{"formula": "isolated W adatom on Nb(100)", "xc": "transition-state theory on RPBE with r2SCAN+rVV10's prefactor", "remark": "the same calculation in r2SCAN+rVV10 missed its lab check on barriers; the prefactor is assumed, and may be tenfold off", "rate per path of the adatom exchange mechanism with a surface-layer atom at 25 °C [s⁻¹]": 9.3e-20, "rate per path of the adatom exchange mechanism with a surface-layer atom at 100 °C [s⁻¹]": 2e-13, "rate per path of the adatom exchange mechanism with a surface-layer atom at 250 °C [s⁻¹]": 3.5e-06, "rate per path of the adatom exchange mechanism with a surface-layer atom at 400 °C [s⁻¹]": 0.035}
{"formula": "Co adatom (single) on Co(0001), top layer Co_3Sb in composition", "xc": "transition-state theory on r2SCAN+rVV10 with RPBE's prefactor", "remark": "not checked against measurements; the adatom is metastable, as it's lower once it enters or rearranges the surface; the program warned about an electronic state; the added element's arrangement is assumed; the prefactor is assumed, and may be tenfold off", "rate per path of the adatom exchange mechanism with a surface-layer atom at 25 °C [s⁻¹]": 0.011, "rate per path of the adatom exchange mechanism with a surface-layer atom at 100 °C [s⁻¹]": 8.3, "rate per path of the adatom exchange mechanism with a surface-layer atom at 250 °C [s⁻¹]": 16000, "rate per path of the adatom exchange mechanism with a surface-layer atom at 400 °C [s⁻¹]": 1e+06}
{"formula": "a single In adatom on Rh(110)", "xc": "transition-state theory on PBEsol", "remark": "the same calculation in r2SCAN+rVV10 missed its lab check on barriers; the prefactor is assumed, and may be tenfold off", "rate per path of the adatom exchange mechanism with a surface-layer atom at 25 °C [s⁻¹]": 0.00073, "rate per path of the adatom exchange mechanism with a surface-layer atom at 100 °C [s⁻¹]": 0.89, "rate per path of the adatom exchange mechanism with a surface-layer atom at 250 °C [s⁻¹]": 3000, "rate per path of the adatom exchange mechanism with a surface-layer atom at 400 °C [s⁻¹]": 270000}
{"formula": "a single Pd adatom on two layers of pseudomorphic Pd on Mo(110)", "xc": "transition-state theory on r2SCAN+rVV10", "remark": "not checked against measurements; the adatom is partly embedded, or the surface buckles under it; probably depends on the cell's size; the added element's arrangement is assumed; the prefactor is assumed, and may be tenfold off", "rate per path of the adatom exchange mechanism with a surface-layer atom at 25 °C [s⁻¹]": 5.7e-05, "rate per path of the adatom exchange mechanism with a surface-layer atom at 100 °C [s⁻¹]": 0.13, "rate per path of the adatom exchange mechanism with a surface-layer atom at 250 °C [s⁻¹]": 860, "rate per path of the adatom exchange mechanism with a surface-layer atom at 400 °C [s⁻¹]": 110000}